DFT results

HSE06-D3(BJ) on r²SCAN+rVV10 geometries predicts that one CH4 molecule on suspended single-layer hexagonal BN containing an 16-atom vacancy of four rings fused as in pyrene, with 10 edge atoms each passivated by a single H (at the saddle point for crossing the sheet, with one of the relaxed defect's two inequivalent sides defined as upper) (remark: the top lies outside the opening, and another way may avoid it) has a calculated HOMO–LUMO gap at the Γ point in a periodic sheet of 122 atoms of 5.78 eV.